tetragonal NiRuTi₂P₂ [I-42d, tetragonal] was studied in GGA-PBEsol, where its mean electron mass equals 1.14 m_e.

Ag2SbScSe4 [Ama2] was studied in GGA-PBEsol (remark: doubtful: the gap is so narrow that the bands may be inverted), where its mean electron mass equals 0.75 m_e.

Within HSE06, NaNbS2 [P-6m2] (-2% biaxial strain in the (0001) plane) is found to have a mean electron mass of 0.47 m_e.

Within vdW-DF-cx, triclinic C₂₄H₁₆F₄I₂N₂ [P-1, triclinic] (+1.2% axial strain in the [010] direction) (remark: doubtful: the k-points may have missed a band edge, or a crossing of bands) is found to have a mean electron mass of 8.18 m_e.

monoclinic C₆H₆Se₆ [P2₁/c, monoclinic] was studied in r2SCAN+SOC (remark: doubtful), where its mean electron mass equals 1.96 m_e.

Within rVV10, tetragonal Rb₂HCl [P4/mmm, tetragonal] is found to have a mean electron mass of 0.54 m_e.

As measured, unstrained ZnGaInO4 (amorphous) has an electron mass of 0.34 m_e. Within mBJ, rhombohedral ZnGaInO₄ [R3m, rhombohedral] (under +4.5% shear between [11-20] and [1-100]) is found to have a mean electron mass of 0.33 m_e.

orthorhombic MoTa₂O₈ [Cmm2, orthorhombic] (+0.8% isotropic strain within the (100) plane) was studied in GGA-PBEsol (remark: doubtful), where its mean electron mass equals 3.21 m_e.

In3VO7 [R3m] was studied in r²SCAN, where its mean electron mass equals 0.69 m_e.

monoclinic HfAg₂SSe₂ [C2/m, monoclinic] was studied in GGA-PBEsol, where its mean electron mass equals 0.38 m_e.

trigonal BaGe₂Te₃ [P-3m1, trigonal] (using the BaSn₂Te₃ cell parameters) was studied in r²SCAN, where its mean electron mass equals 0.25 m_e.

RbNiO6I [P312] (at 6 GPa) was studied in revTPSS, where its mean electron mass equals 2.64 m_e.

tetragonal Ag₂SrTe₂ [I4/mmm, tetragonal] was studied in r²SCAN, where its mean electron mass equals 0.24 m_e.

Within r2SCAN+D3(BJ), monoclinic C₇H₈S [P2₁, monoclinic] (ε_biax = +3.6% in the (010) plane, all other strains zero) is found to have a mean electron mass of 1.44 m_e.

palmierite-type V₂Sr₃O₈ (+2% isotropic strain within the (10-10) plane) was studied in GGA-PBEsol (remark: doubtful), where its mean electron mass equals 2.00 m_e.

orthorhombic Hg₂Mg₂S₃Se [Cmm2, orthorhombic] was studied in GGA-PBEsol, where its mean electron mass equals 0.12 m_e.